{"formula": "triclinic CaGe₂O₅", "case": "gallium replacing germanium (GaGe) (site 1 of 3), 1-in-8 replacement", "xc": "Hartree-Fock", "net spin magnetic moment per cell [Bohr magnetons]": 1, "maximum local spin moment [Bohr magnetons]": 0.511}
{"formula": "Ga3AlNP3", "sg": "P3m1", "case": "Zn substituting for Ga (next to 1 N), 1 in 12", "xc": "PBEsol+D3(BJ)", "remark": "doubtful: the moment doesn't fit the electron count, so bands are partly filled on this k-mesh", "net spin magnetic moment per cell [Bohr magnetons]": 0.571, "maximum local spin moment [Bohr magnetons]": 0.052}